DFT results

1. CrMnGaC (P-3m1, no. 164): r2SCAN states at the Fermi level per eV per atom of its element (Cr 3d) 0.70, states at the Fermi level per eV per atom of its element (Mn 3d) 0.60, states at the Fermi level per eV per atom of its element (Ga 4s) 0.017, states at the Fermi level per eV per atom of its element (Ga 4p) 0.096, states at the Fermi level per eV per atom of its element (C 2p) 0.094